Computed values

At the r²SCAN + one-dimensional multiphonon theory with HSE06 coupling level, the H-Fe pair (H$_{i}$–Fe$_{i}$) in diamond cubic Si (Fd-3m) (spin magnetic moments of 2 and 3 μB in charge states +1 and 0, respectively, metastable in charge state +1) (remark: the spin is unsure; such values missed their lab check badly, and real capture can be far faster) shows a direct MPE hole capture cross section at 300 K (initial charge 0) of 6.6e-15 cm².
At the harmonic transition-state theory on RPBE//rev-vdW-DF2 level, the reaction NO* → N* + O* on Mo/Si-terminated tetragonal MoSi2(110) shows a log10 of the forward rate constant in s⁻¹ at 200 °C of 12.8, a log10 of the forward rate constant in s⁻¹ at 300 °C of 12.8, a log10 of the forward rate constant in s⁻¹ at 400 °C of 12.9 and a log₁₀(k_−1/s⁻¹), reverse step, per site with θ = 1 for each reacting adsorbate, T = 300 °C of -9.3.
According to rev-vdW-DF2//r²SCAN+rVV10, C$_{2}$H$_{4}$ adsorbate on a clean AlN(10-10) substrate (adsorbed without dissociation, 1.08/nm²) (remark: not checked against measurements) has an E$_{slab}$+ads − E$_{slab}$ − E$_{ads}$,free of -1.57 eV.
According to r²SCAN+rVV10, NF3 adsorbed on amorphous Al2O3 with 7.2 F per nm² (coverage 0.90 per nm², intact) (remark: partly dissociated, with a bond stretched by over 18%; one small patch, and a learned potential made the glass; the surface is metastable, as it has a lower form; at best metastable, as a reacted form is lower in r2SCAN+rVV10) has an adsorbate net charge from Bader analysis of -0.02 e and a vacuum-level change caused by the adsorbate of -0.68 eV.
At the scalar-relativistic r²SCAN level, an isolated pair of neutral Mn and Sb atoms (lowest electronic state found, head-on collision, by centre-of-mass energy) (remark: not checked against measurements) shows a minimum approach distance at an energy of 1000 eV of 0.614 Å and a minimum approach distance at an energy of 3000 eV of 0.4376 Å.
At the rev-vdW-DF2 level, the elementary step CH$_{3}$N(CH$_{3}$)CH$_{2}$C(CH$_{2}$)O* + O* → CH$_{3}$N(CH$_{3}$)CHC(CH$_{2}$)O* + OH* on Cu(111) shows a length of the breaking C-H bond in the transition state of 1.43 Å, a length of the forming H-O bond in the transition state of 1.19 Å, an abs(ν$_{imag}$) at the TS, rigid slab of 1253 cm^-1, a Q$_{ads}$^TS (Bader, net) of -1.34 e and a ΔE$_{ZPE}$‡ for the forward reaction of -0.18 eV.
At the HSE06 on r²SCAN geometries level, La_i in a-Si:H ([H] = 10 at.%) (q = +3, midgap Fermi level, mean over the most stable site in each supercell) (remark: not checked against measurements; a learned potential made the glass; the glass settled further in some cells) shows a solution energy relative to a free La atom of -4.73 eV.
According to RPBE-D3//r²SCAN+rVV10, Mo(NtBu)2(NMe2)2 adsorbed on dried amorphous SiO2, with strained, exposed Si and 1.4 free OH per nm² (adsorbed without dissociation, 0.34/nm²) (remark: the same calculation in r2SCAN+rVV10 missed its lab check; one small patch, and a learned potential made the glass; the surface is metastable, as it has a lower form) has an E$_{slab}$+ads − E$_{slab}$ − E$_{ads}$,free of -2.83 eV.
According to ωB97M-V//ωB97X-D3(BJ), Mn(CO)2⁺ formation via neutral loss of CO from Mn(CO)3⁺ in the gas phase (remark: not checked against measurements; unsure, as CCSD(T) disagrees) has a D(0 K) of 0.81 eV.
According to transition-state theory on rev-vdW-DF2//r²SCAN+rVV10, the reaction MoO2Cl2 → MoO2Cl* + Cl* at a full inhibitor layer of acetylacetone (enol) (bound by Hacac → C5H7O2* + ½ H2; 2.4 per nm²), less one molecule per cell, on clean platinum (111) surface (surface cell area 1.67 nm², p = 10 Pa) (remark: not checked against measurements; with estimated vibrations) has an Arrhenius parameter E$_{a}$ for the rate constant from the adsorbed state at 400 °C of 0.15 eV, a base-10 logarithm of the unimolecular rate constant from the adsorbed state in s⁻¹ at 400 °C of 12.1, a log10 of the back-reaction rate constant in s⁻¹ at 400 °C of 12.1 and a log10(forward TOF / s⁻¹) at 400 °C, without the back reaction of 4.2.
According to rev-vdW-DF2//r²SCAN+rVV10, the reaction O(g) → O(surface) on O-covered RuAl(110) at a coverage of 16.0 O atoms/nm², starting from the clean surface (in-plane supercell area: 1.00 nm2) (remark: r2SCAN+rVV10 missed its lab check; a rebuilt layer, which a real surface needn't reach; r2SCAN+rVV10's magnetism here may be an artefact) has an average ΔE of reaction over the coverage range from zero to the present coverage of -6.97 eV.
According to r2SCAN, an O vacancy near the interface of amorphous HfO2 on amorphous InGaZn4O7 (2.7 Å into the amorphous InGaZn4O7 from interface 1, total charge +1, reaction: H in the O vacancy → the vacancy + H on a nearby anion) (remark: one path at one site in one model; the reactants have a lower arrangement; only H's modes are counted; not checked against measurements) has a zero-point energy contribution to the forward reaction barrier for hydrogen (¹H) of -0.048 eV, a ΔE$_{ZPE}$‡ (forward, D) of -0.034 eV, a ΔZPE of the reverse barrier with hydrogen of -0.172 eV, a ΔZPE‡_rev (D) of -0.121 eV, a ΔE$_{ZPE}$ (reaction, H) of 0.124 eV and a zero-point energy correction to the reaction energy, with deuterium of 0.088 eV.
At the HSE06 level, Mg in place of Si in the a-SiO$_{2}$ stack between Ru(0001) electrodes, with an added 1.1 O/nm² (site 2.8 Å from the electrode's outer plane (interface 1), 4 O neighbours, 10.5×10¹³ /cm²) (remark: one site in one model; run without spin) shows a defect-to-electrode electron transfer (Bader charge analysis) of -0.91 and a QTAIM atomic charge of Mg of 1.76 e.
At the harmonic transition-state theory on rev-vdW-DF2 level, the reaction RuCp2* → Ru(cyclo[CCHCHCHCH])(Cp)* + H* on Ru(0001) precovered with 1.3 (Cp) per nm² (periodic surface cell of 1.59 square nanometres) (remark: this method missed its lab check on clean surfaces' barriers; any barrier to entering the layer is left out; may be too fast, as any rise to the separated fragments isn't counted) shows a log10 γ (reaction probability per gas-phase collision with the surface, no blocking by the layer, 300 °C) of 0.0.
At the r2SCAN level, a Ga atom (bonded to 4 O; 3.22 Å from the defect) at interstitial H (charge -1; as H on metal; nearest metals Ga at 1.7 Å, In at 2.0 Å, Ga at 3.1 Å, Ga at 3.2 Å and Ga at 3.2 Å) in In-Ga-O in the amorphous phase (In:Ga at. ratio 1:5) (remark: not checked against measurements; a learned potential made the glass; usually not the lowest form at this charge; includes a lasting rearrangement of the glass; without the cell's charged background, about 0.2 eV higher per unit of positive charge; with the core hole its sign may differ) shows a ΔE$_{B}$(Ga 1s, initial state) with respect to the pristine-film Ga average of -0.43 eV and a defect-induced initial-state shift in the Ga 1s binding energy of the same atom of -0.11 eV.
At the LAK on r²SCAN geometries level, an O atom (bonded to 1 In, 1 Ga and 1 Zn at 1.81 to 2.13 Å) in amorphous InGaZnO$_{4}$ (no defects, quench #4) (remark: such values missed their lab check; a learned potential made the glass) shows a C_Q(¹⁷O) of 3.68 MHz.
According to r²SCAN+rVV10, Hf(NO3)4 adsorbed on a full inhibitor layer of acetylacetone (enol) (bound by Hacac + NH2* → C5H7O2* + NH3; 3.4 per nm²), less one molecule per cell, on a-Si$_{3}$N$_{4}$ with an areal density of 4.3 per nm² for NH$_{2}$ and 4.3 per nm² for NH (1.16 nm² periodic slab model) (remark: not checked against measurements; one patch of a glass that a learned potential made; the slab has a lower form) has a molecular E$_{ads}$, negative for exothermic adsorption of -1.72 eV.
According to r²SCAN on r²SCAN+rVV10 geometries, a substrate-free HfO$_{2}$ film 5 cation layers thick, cut parallel to the (101) plane of the tetragonal P42/nmc crystal (planes indexed using lattice constants 3.6, 3.6, 5.2 Å, after adsorption of 5 H$_{2}$O on each face of the 45 Å² cell) (remark: the same calculation in r2SCAN+rVV10 missed its lab check; it may have no barrier to the lower form; only metastable) has a surface formation energy (mean of both faces, relative to the crystal and free H2O at 0 K) of -0.58 J/m2 and an E$_{ads}$ per H$_{2}$O on the clean slab (negative if exothermic) of -1.060 eV.
At the harmonic transition-state theory on RPBE//rev-vdW-DF2 level, the decomposition of adsorbed Mo(C$_{6}$H$_{6}$)(NH$_{3}$) to adsorbed Mo(C$_{6}$H$_{6}$) and NH$_{3}$ over the Mo/N-terminated (001) surface of β-Mo$_{2}$N (remark: close to its periodic image, so may depend on the cell's size) shows a log10 of the forward rate constant in s⁻¹ at 200 °C of 4.4, a log10 of the forward rate constant in s⁻¹ at 300 °C of 5.8 and a log10 of the forward rate constant in s⁻¹ at 400 °C of 6.8.
At the r²SCAN+rVV10 level, the band of the Ge-S stretch of SH bonded to Ge (mixed with the motion of the slab's own bonds; 4 modes per cell) on Ge(100)-(2×1) surface made up of H–Ge–Ge–SH dimers with all SH groups on one side of the row (slab model with a cell area of 1.3 nm²) (remark: not checked against measurements; this method's intensities are noisy on Si and Ge, and weak ones by twofold or more) shows a surface-normal component of the infrared intensity per cell of 21 km/mol.
According to rev-vdW-DF2, the splitting of surface-bound AlCl into adsorbed aluminum and chlorine atoms on Mo(110) (remark: this method puts whole depositions too far uphill) has a reaction energy with each species adsorbed separately of -0.35 eV.
According to r²SCAN+rVV10//rev-vdW-DF2, CH$_{2}$ on Al-terminated θ-CuAl$_{2}$(001) with 4.1 preadsorbed CH$_{3}$ per nm² (periodic surface cell of 1.46 square nanometres) (remark: the same calculation in rev-vdW-DF2 missed its lab check on clean surfaces; the surface itself rearranges) has a ΔE$_{form}$ (ref. CH$_{4}$(g) and H$_{2}$(g)) of 0.08 eV and a weakening of adsorption relative to the clean surface (positive if weaker) of -0.08 eV.
At the r2SCAN level, Mn-segregated Cu(111)/3C-SiC(-1-1-1) coincidence interface, C-terminated (energetically preferred site, 0.72 nm² of interface per solute atom, 13:9 surface cells matched at 13.9°, mismatch strain of -1.4% and -1.4% taken up by SiC) (remark: an idealized interface, with no sites tried inside the SiC) shows a r$_{min}$(Mn–C) measured from the solute of 2.22 Å, a r$_{min}$(Mn–Cu) measured from the solute of 2.50 Å, a r$_{min}$(Mn–Si) measured from the solute of 2.69 Å, a Bader charge of the Mn solute of 0.98 e, a Hirshfeld magnetic moment on the Mn solute atom of 3.88 μB and a V$_{Voronoi}$ of the Mn solute of 11.5 Å3.
At the r2SCAN level, an O atom (neighbours Ga at 1.82 Å (which has 4 O), Ga at 1.97 Å (6 O), Ga at 2.01 Å (4 O); 2.64 Å from the defect) at an O vacancy (charge +1; the missing O was bonded to 3 Ga; nearest metals Ga at 1.9 Å, Ga at 2.1 Å, Ga at 2.2 Å, Zn at 2.9 Å and Ga at 3.0 Å) in Ga-Zn-O in the amorphous phase (Ga:Zn at. ratio 5:1) (remark: a learned potential made the glass; it may ionize in a larger cell; this form is never the stable one in HSE06) shows a s-projected atomic spin population (PAW sphere) of 0.010 electrons and a p-projected spin density integrated over the atomic PAW sphere of 0.043 electrons.